First-principles data

r²SCAN+rVV10, harmonic run on RuNiSb2 [P2_1/m, No. 11], element: Sb finished: frequency of the lowest-lying optic mode at the Brillouin-zone centre (r²SCAN, imaginary taken as negative) = 75 1/cm, highest optical phonon frequency at the Gamma point calculated with r2SCAN without LO/TO splitting = 247 1/cm, ω_min at cell-doubling q-points (r2SCAN, negative if imaginary) = 52 1/cm, largest imaginary phonon frequency (r2SCAN, given as negative, 0 if none) = 0 1/cm, maximum phonon energy ħω_max (r²SCAN) = 248 1/cm, centre of gravity of the r²SCAN vibrational density of states = 155 1/cm